## Bi2 Sb2 Se3 Te3 in Cm, No. 8, 2D form, 3 layers
MACE-MPA-0+D3(BJ) (machine-learned potential) results
energy of cleavage: 0.44 J/m^2

## Ga1 In1 O3 in R32, No. 155
PBE results
computed largest spacing between adjacent energy levels near the Fermi level: 1.479 eV
computed energy gap between occupied and unoccupied states: 1.479 eV
expt.: Ga1 In1 O3 (β-Ga2O3 type, C2/m): band gap = 3.3 eV (approximate)

## Mo2 Pt1 S8 Ti1 in P3m1, No. 156, neutral Vac_Mo center (site 2 of 2), 36-atom cell, from the pure elements
PBE results
remark: doubtful: it includes the strain energy of another functional's geometry
ΔE_f: 5.84 eV

## orthorhombic NiGe in Pnma, (100) surface, 10.6 Å film
PBE results
near-Fermi-level density of states (DOS, window half-width ≈ 0.2 eV): 0.442 states/eV per atom

## Bi2 Mn1 S2 Te2 in R3m, No. 160, 2D form, 2 layers
rev-vdW-DF2 results
remark: doubtful
work function Φ: 4.41 eV

## Cu1 Na1 S4 Y2 in Cmcm, No. 63
PBEsol results
volume per atom: 20.9 Å³ per atom

## Mg6 Se5 Te1 in P31m, No. 157
r2SCAN+D3(BJ) results
volume per atom: 26.9 Å³ per atom

## SrCaTi2O6 in Cmcm, Fe substituting for Ti, 25% Fe
PBEsol results
cell parameter a: 7.618 Å
unit-cell parameter b: 7.643 Å
c lattice constant: 7.654 Å
average bond length at the dopant site (6 nearest neighbors): 1.885 Å
ΔV/V (per-atom volumes): -2.746 %